MgCdCr4O8 [F-43m] by r2SCAN+U -> net spin moment 0.00 Bohr magnetons per atom
FePt2 [I41/amd] by r2SCAN -> net spin moment 1.34 Bohr magnetons per atom
Ba2Sr3Ca6 [Immm] by r2SCAN -> net spin moment 0.00 Bohr magnetons per atom
La3TiN4 [Pmn21] by r2SCAN -> net spin moment 0.10 Bohr magnetons per atom
VPd4Au [Pmmm] by r2SCAN -> net spin moment 0.00 Bohr magnetons per atom
MnPtZn2 [Fm-3m] by r2SCAN -> net spin moment 0.97 Bohr magnetons per atom
RhCu6Au2 [P6/mmm] by r2SCAN -> net spin moment 0.00 Bohr magnetons per atom
FeRh2Zn [P4/mmm] by r2SCAN -> net spin moment 1.15 Bohr magnetons per atom
CsTlCoCl4 [P21/m] by r2SCAN+U+rVV10 -> net spin moment 0.00 Bohr magnetons per atom
BaMn(SO4)2 [C2/m] by r2SCAN+U -> net spin moment 0.00 Bohr magnetons per atom
CsMn2InBr6 [C2/c] by r2SCAN+U+rVV10 -> net spin moment 0.00 Bohr magnetons per atom
V5Se2S2 [C2/m] by r2SCAN -> net spin moment 0.00 Bohr magnetons per atom
NbMn4Sn [F-43m] by r2SCAN -> net spin moment 0.00 Bohr magnetons per atom
CoAu2F8 [P21/c] by r2SCAN+U -> net spin moment 0.00 Bohr magnetons per atom
C4H5GdN2O7S [P21/c] by r2SCAN+rVV10 -> net spin moment 0.35 Bohr magnetons per atom
V5Ga2Si [I4/mcm] by r2SCAN -> net spin moment 0.00 Bohr magnetons per atom
Zr6Fe16Si7 [I4/mmm] by r2SCAN -> net spin moment 0.00 Bohr magnetons per atom
Cs3MoF8 [I-42m] by r2SCAN+U -> net spin moment 0.08 Bohr magnetons per atom
BeCr2S4 [Fd-3m] by r2SCAN -> net spin moment 0.00 Bohr magnetons per atom
K6Mn3Br14 [P3] by r2SCAN+U+rVV10 -> net spin moment 0.57 Bohr magnetons per atom
Nb6InSn [Pm-3] by r2SCAN -> net spin moment 0.14 Bohr magnetons per atom
Rb2UTaS6 [R-3m] by r2SCAN+rVV10 -> net spin moment 0.00 Bohr magnetons per atom
YCu3Rh4O12 [Im-3] by r2SCAN+U -> net spin moment 0.30 Bohr magnetons per atom
Sc6Ni2Al [Immm] by r2SCAN -> net spin moment 0.00 Bohr magnetons per atom